First-principles data

Sb3AlAs2P2 (Pmm2) (1 + 1 superlattice) was studied in PBE, where its average distance from P to its 3 nearest neighbors equals 2.610 angstrom.